According to LAK on r2SCAN geometries, an O atom (bonded to 3 Ga; 3.66 Å from the defect) at an O vacancy holding two H (charge +2; as one H on metal and a hydroxyl; the missing O was bonded to 2 In and 1 Ga; nearest metals Ga at 1.8 Å, In at 2.1 Å, In at 3.0 Å, Ga at 3.7 Å and Ga at 3.7 Å) in amorphous InGaZnO4 (remark: such values missed their lab check; a learned potential made the glass) has an oxygen-17 quadrupolar coupling C_Q of 4.56 MHz.